DFT (LDA) predicts that GaZr2C (space group R3m) has a heat of formation of -0.8 eV/atom. DFT-PBEsol gives BaSr3N4Cl2 (space group P1) a heat of formation of -1.3 eV/atom. RPA@r2SCAN predicts that PdV5 (space group Cmmm) has a heat of formation of -0.1 eV/atom. MACE-MPA-0+D3(BJ) (machine-learned potential) gives LiAgIn2Se4 (space group I-4) a heat of formation of -0.6 eV/atom. DFT-r2SCAN predicts that PdCs2H6 (space group Fm-3m) has a heat of formation of -0.3 eV/atom. SevenNet-l3i5 (machine-learned potential) gives NbScO4 (space group C2/m) a heat of formation of -3.0 eV/atom. DFT-r2SCAN gives AlB3P2As2 (space group P3m1) a heat of formation of -0.1 eV/atom. DFT (LDA) gives Mo2W2SSe7 (space group P3m1) (remark: doubtful: it includes the strain energy of another functional's geometry) a heat of formation of -0.7 eV/atom. MS1 predicts that Al2NbTi (space group P4/mmm) has a heat of formation of -0.4 eV/atom. DFT-HSE06 gives Cu3Ti (space group P63/mmc) (remark: doubtful: it includes the strain energy of another functional's geometry) a heat of formation of 0.1 eV/atom. vdW-DF3-opt1 predicts that SnGeBi2S5 (space group R3m) has a heat of formation of -0.4 eV/atom. BEEF-vdW gives AgPdLu2 (space group P4/mmm) a heat of formation of -0.6 eV/atom.